First-principles data

Formula  Symmetry  Case  Functional  Result
V$_{2}$MnS$_{3}$  #167  -  PBEsol+DMFT at 600 K  magnetic-ion character at the poorer band edge in DMFT, set to 0 if gapless or if a wide band determines the gap 67 %
Ti$_{8}$Ni$_{2}$SrKN$_{12}$  #12  double counting: fixed, bands: pbesol, kelvin: 600  PBEsol+DMFT at 600 K with a fixed double counting, paramagnetic  DMFT spectral gap in the paramagnetic state 0.0 eV; ratio of the DMFT effective mass to the band mass 3.89; γ$_{DMFT}$ per f.u. 132.4 mJ/(mol K²); largest long-lived local moment of the paramagnet along a single axis from dynamical mean-field theory 0.67 μB; largest instantaneous local magnetic moment along one axis from DMFT 1.36 μB